Simulation summary

the first-order saddle point on the gas-phase potential energy surface for NH3 + cyclo[NHSiH2NHSiH2] → NH2SiH2NHSiH2NH2 (singlet path; second reactant: a molecular model of a silazane ring of two Si; surface modeled: silicon nitride) was studied in ωB97X-D3(BJ), where its H-N distance (breaking bond) equals 1.17 Å, its H-N Mayer bond order (breaking bond) equals 0.65, its Si-N distance (breaking bond) equals 2.18 Å, its Si-N Mayer bond order (breaking bond) equals 0.49, its H-N distance (forming bond) equals 1.46 Å and its H-N Mayer bond order (forming bond) equals 0.31.
the reactant complex of the gas-phase reaction C6H5NH2 + cyclo[OSiH2OSiH2] → C6H5NHSiH2OSiH2OH (singlet; second reactant: a molecular model of a siloxane ring of two Si; surface modeled: silica) was studied in ωB97X-D3(BJ), where its H-N distance (bond that the reaction breaks) equals 1.01 Å, its H-N Mayer bond order (bond that the reaction breaks) equals 0.95, its Si-O distance (bond that the reaction breaks) equals 1.71 Å, its Si-O Mayer bond order (bond that the reaction breaks) equals 0.98, its H-O distance (bond that the reaction forms) equals 2.61 Å and its H-O Mayer bond order (bond that the reaction forms) equals 0.00.
Within ωB97X-D3(BJ), the transition state of the gas-phase reaction MoCp2 + Si(NH2)4 → MoH(NHSi(NH2)3)Cp2 (triplet path; second reactant: a molecular model of an amino group; surface modeled: silicon nitride) is found to have a H-N distance (breaking bond) of 1.42 Å, a H-N Mayer bond order (breaking bond) of 0.30, a Mo-H distance (forming bond) of 1.72 Å, a Mo-H Mayer bond order (forming bond) of 0.62, a Mo-N distance (forming bond) of 2.13 Å and a Mo-N Mayer bond order (forming bond) of 0.44.
Within ωB97X-D3(BJ), the product complex of the gas-phase reaction NH3 + SiF(OSiH3)3 → HF + Si(NH2)(OSiH3)3 (singlet; second reactant: a molecular model of a fluoride; surface modeled: silica) is found to have a H-N distance (bond that the reaction breaks) of 1.64 Å, a H-N Mayer bond order (bond that the reaction breaks) of 0.15, a Si-F distance (bond that the reaction breaks) of 3.16 Å, a Si-F Mayer bond order (bond that the reaction breaks) of 0.08, a H-F distance (bond that the reaction forms) of 0.97 Å and a H-F Mayer bond order (bond that the reaction forms) of 0.83.
Within ωB97X-D3(BJ), the product complex of the gas-phase protolysis Rh(Me-amd)(CO)2 + HCOOH → Rh(HCOO)(CO)2 + HMe-amd (singlet; HMe-amd: N,N'-dimethylacetamidine, Me-amd: N,N'-dimethylacetamidinate) is found to have a H-N distance (bond that the reaction forms) of 1.02 Å and a H-N Mayer bond order (bond that the reaction forms) of 0.90.
Within ωB97X-D3(BJ), the transition state of the gas-phase reaction Zr(N(CH3)2)4 + Si(NH2)4 → Zr(NHSi(NH2)3)(N(CH3)2)3 + HN(CH3)2 (singlet path; second reactant: a molecular model of an amino group; surface modeled: silicon nitride) (remark: another of the model's groups binds in the highest saddle, which may lie too low) is found to have a H-N distance (forming bond) of 1.41 Å and a H-N Mayer bond order (forming bond) of 0.32.
the gas-phase reaction Mo(MeCp)(CO)(NO) + cyclo[NHSiH2NHSiH2] → MoH(cyclo[NSiH2NHSiH2])(MeCp)(CO)(NO) (second reactant: a molecular model of a silazane ring of two Si; surface modeled: silicon nitride) was studied in ωB97X-D3(BJ), where its H-N distance (broken bond, in the product) equals 3.52 Å, its H-N Mayer bond order (broken bond, in the product) equals 0.00, its Mo-H distance (new bond in the product) equals 1.69 Å, its Mo-H Mayer bond order (new bond in the product) equals 0.77, its Mo-N distance (new bond in the product) equals 2.07 Å and its Mo-N Mayer bond order (new bond in the product) equals 0.77.
the transition state of the gas-phase protolysis Rh(Me-amd)(CO)2 + HCl → RhCl(CO)2 + HMe-amd (singlet path; HMe-amd: N,N'-dimethylacetamidine, Me-amd: N,N'-dimethylacetamidinate) was studied in ωB97X-D3(BJ), where its H-N distance (forming bond) equals 1.16 Å and its H-N Mayer bond order (forming bond) equals 0.54.
Within ωB97X-D3(BJ), the transition state for gas-phase addition of NH3 to MoO2Cl2 to form Mo(NH2O)(OH)Cl2 (triplet pathway) is found to have a H-N distance (breaking bond) of 1.04 Å, a H-N Mayer bond order (breaking bond) of 0.90, a H-O distance (forming bond) of 1.71 Å, a H-O Mayer bond order (forming bond) of 0.11, a N-O distance (forming bond) of 1.64 Å and a N-O Mayer bond order (forming bond) of 0.66.
Within ωB97X-D3(BJ), the transition state of the gas-phase reaction Si(CH3)3(N(CH3)2) + Si(OOH)(OSiH3)3 → Si(CH3)3(OOSi(OSiH3)3) + HN(CH3)2 (singlet path; second reactant: a molecular model of a hydroperoxide; surface modeled: silica) is found to have a H-N distance (forming bond) of 1.03 Å and a H-N Mayer bond order (forming bond) of 0.87.
Interstitial H paired with interstitial N in CuAl2 (copper dialuminide) (space group I4/mcm) (theta-phase crystal structure, 96 atomic sites per supercell) was studied in DFT-r2SCAN, where its H-N distance (in the most stable configuration found) equals 2.94 Å.
the reactant complex of the gas-phase reaction HN(CH3)2 + Si(OH)(OSiH3)3 → H2O + Si(OSiH3)3(N(CH3)2) (singlet; second reactant: a molecular model of a lone silanol; surface modeled: silica) was studied in ωB97X-D3(BJ), where its H-N distance (bond that the reaction breaks) equals 1.01 Å, its H-N Mayer bond order (bond that the reaction breaks) equals 0.96, its Si-O distance (bond that the reaction breaks) equals 1.63 Å, its Si-O Mayer bond order (bond that the reaction breaks) equals 1.33, its H-O distance (bond that the reaction forms) equals 2.45 Å and its H-O Mayer bond order (bond that the reaction forms) equals 0.00.